Within r2SCAN on HSE06 geometries, N on O's site next to N on O's site in anatase TiO2 in I41/amd (charge +1, spin 1/2, about Cs symmetry, nucleus: Ti with 4 O at 1.88 to 1.93 Å and 2 N at 1.93 to 2.09 Å, 2.09 Å from the atom with the most spin) (remark: hardly checked against measurements for such a metal; this charge is never the stable one; the orbital term is left out, and may be large; in a test radical the isotropic part was over 25% off the all-electron value) is found to have a dipolar hyperfine constant T for ⁴⁷Ti (A∥ = a<sub>iso</sub> + 2T) of 0.94 MHz.
Within r2SCAN on HSE06 geometries, a Zr–Ti defect pair (Zr<sub>Hf</sub>–Ti<sub>Hf</sub>) in monoclinic hafnia in #14 (charge +1, spin 1/2, about C1 symmetry, nucleus: Ti with 7 O at 1.88 to 2.24 Å, part of the defect, 2.06 Å from the atom with the most spin) (remark: transition-metal guests' couplings missed their lab check; the orbital term is left out, and may be large; in a test radical the isotropic part was over 25% off the all-electron value) is found to have a dipolar hyperfine constant T for ⁴⁷Ti (A∥ = a<sub>iso</sub> + 2T) of -0.27 MHz.